Simulation summary

At the r2SCAN and r2SCAN+rVV10 level, Ca₂MgSb₂ in Cmc2₁, #36 shows a static permittivity of 16.8.
Measurements on CdS (wurtzite, P63mc) find a static permittivity of 10 (300 K). At the r2SCAN and r2SCAN+rVV10 level, cadmium(II) sulfide in P6₃mc, #186 shows a static permittivity of 8.8.